Crystal & Space group & System & Method & Largest displacement of a host atom [Å] \\
\hline
PdPS & P2$_{1}$3 & Pd$_\text{S}$[0], 24-atom cell & DFT (r2SCAN) & 0.167 \\